Computed values

Q: What does PBEsol give for the band of the antisymmetric Mo-F stretch of F bonded to Hf and Mo (one mode per cell) at the reacting site after the step MoF6 → MoF5* + F* on bare m-HfO₂(1̄11) (1.3 nm² surface cell) (remark: such values missed their lab check in r2SCAN+rVV10; other bonds also changed, which the equation doesn't show; the product may have lower forms; less sure, as it couples to atoms that were held)?
A: The harmonic frequency ω is 396 cm⁻¹.

Q: What does r2SCAN+rVV10 on rev-vdW-DF2 geometries give for an ordered monolayer of the alkyne C12H5F17 (R-C≡CH → RCC* + ½ H2, R = 1H,1H,2H,2H-perfluorodecyl) on bare TiN(100) (2.8 molecules per nm², 1 per cell) (remark: this kind of calculation missed its lab check; such changes were mostly too negative)?
A: The WF shift vs. uncoated substrate is 1.65 eV.

Q: What does HSE06-D3(BJ)//r2SCAN+rVV10 give for the etch step SF4(g) → F (on 1 Ni) + SF3 (on 2 Ni and 1 O), with the surface's Ni-O parted (SF4 breaking its S-F bond) on bare NiO(100) (1.38 nm² cell) (remark: not checked against measurements; no Hubbard U; the adsorbed state is a chemically bound adduct; the path starts from an adduct)?
A: The ΔE_ads before reaction (negative if bound) is -0.83 eV.

Task: estimate the HSE06 result for Ta_{Sb} in stibnite antimony trisulfide (Wyckoff position 4c, coordinated by 5 S at an average distance of 2.70 Å) (remark: a lower state may be missing).
Answer: emission linewidth at 300 K for hole capture by the +1 charge state 0.33 eV

Q: What does harmonic transition-state theory on rev-vdW-DF2 give for the surface reaction Ir(hfac)(CO)₂* -> Ir(CF₃C(O)CC(CF₃)O)(CO)₂* + H* over the (211) facet of Ir precovered with 7.7 O per nm² (1.82 nm² cell, hfac: hexafluoroacetylacetonate) (remark: this method missed its lab check on clean surfaces' barriers; the barrier may be far too high, as the path may not begin at the reactant's lowest pose; may be too fast, as any rise to the separated fragments isn't counted)?
A: The log₁₀ of the forward rate constant kf (s⁻¹) at 200 °C is -15.0, the log₁₀ of the forward rate constant kf (s⁻¹) at 300 °C is -10.2, the log₁₀ of the forward rate constant kf (s⁻¹) at 400 °C is -6.9 and the log₁₀ of the reaction probability per gas-surface collision at 300 °C, without blocking by the layer is -17.3.

Task: estimate the RPBE on r2SCAN geometries result for Ag on Pd's site in Pd2Si (P-62m) (the lowest of the inequivalent sites, rich limits set by the pure elements or spontaneous vacancies, ignoring other compounds) (remark: not checked against measurements).
Answer: heat of solution of bulk silver at the Pd-rich limit 0.98 eV and heat of solution of bulk silver at the Si-rich limit -0.01 eV

Q: What does r2SCAN+rVV10 give for the reaction Si-O + HBr → Si-Br + H-O of one molecule with one Si-O bond in organosilicate glass (SiCOH) with one methyl group to three Si (modelled as Si30C10O55H30) (at one 1.65 Å bond picked for a low transition state, with the attacked Si bonded to 3 O and 1 C, and the leaving O to 2 Si at an angle of 122° to the bond, at the transition state) (remark: the glass is a bond-switching model)?
A: The distance between the attacked Si and the leaving O is 2.12 Å, the Si···Br separation of the attacked centre and the guest molecule's Br is 2.43 Å, the distance between the Br of the molecule and the transferred H is 2.32 Å and the separation between the departing oxygen and the hydrogen being transferred is 0.97 Å.

Q: What does HSE06+D3(BJ) give for the O interstitial near the amorphous HfO₂/monolayer MoS₂ interface (0.2 Å into the monolayer MoS2 from interface 2, bonded to 1 Hf + 1 S at charge 0, bonded to 1 H + 2 Hf at charge -2) (remark: one site in one model)?
A: The total spin magnetization in charge state 0 is 0.00 μ_B, the shortest interatomic distance from the O atom to a bonded neighbour, S, charge state 0 is 1.474 Å and the atomic charge of O in the intrinsic atomic orbital basis, charge state 0 is -0.84 e.

Q: What does HSE06 give for Pt_{C} in carbon (#227) (charge -2, spin 1, about C3v symmetry, nucleus: C with 3 C at 1.47 to 1.50 Å and 1 Pt at 1.89 Å, 1.89 Å from the atom with the most spin, mean of 3 alike) (remark: the ground state is unsure)?
A: The ¹³C hyperfine tensor eigenvalue with the smallest absolute value is 0.05 MHz, the A(¹³C) principal value (second largest in magnitude) is -1.74 MHz, the A(¹³C) principal value (largest in magnitude) is 39.4 MHz and the core contribution to A_iso(¹³C) is -17.0 MHz.

Q: What does HISS give for a Hᵢ-C_{O} pair in cubic indium oxide (total magnetic moment 1 μB for q = +2 and 0 μB for q = +1) (remark: it has rearranged away from the named sites; one charge is never the lowest (negative U); the host also self-traps holes; such barriers missed their lab check, and real ones can be far lower)?
A: The hole capture barrier Eb (classical, CCD, initial charge state q = +1) is 0.72 eV and the Marcus barrier height for hole trapping at the defect with charge +1 is 0.49 eV.

Task: estimate the rev-vdW-DF2 result for Al(CH3)3 adsorbed on Al-terminated θ-CuAl2(001) precovered with 3.8 (Cp) per nm² (supercell area of 1.83 nm²) (remark: the surface itself rearranges; the search may have missed a lower arrangement of the layer).
Answer: net atoms-in-molecules (AIM) charge of the adsorbate -0.01 e, ΔΦ (after minus before adsorption) 0.38 eV and highest harmonic vibrational frequency of the adsorbate 2996 cm⁻¹

Q: What does r2SCAN+rVV10 give for one triplet O2 molecule in a-Ta₂O₅ (TS structure, migration bottleneck in one model cell, d(center–nearest atom) = 2.19 Å in the pristine glass, shortest contact r(O···O) = 2.29 Å) (remark: a learned potential made the glass; bonds of the glass change; the search can miss sites where the gas takes an electron or reacts; the gas only turns or shifts at the saddle; the top is approximate, as no saddle converged)?
A: The ω_harm of the guest (highest mode, fixed host) is 1590 cm⁻¹, the 2nd highest harmonic vibrational wavenumber of the guest in the rigid glass is 350 cm⁻¹, the 3rd highest harmonic vibrational wavenumber of the guest in the rigid glass is 200 cm⁻¹, the harmonic vibrational frequency of the guest's 4th highest mode with the glass atoms frozen is 180 cm⁻¹ and the harmonic vibrational frequency of the guest's 5th highest mode with the glass atoms frozen is 150 cm⁻¹.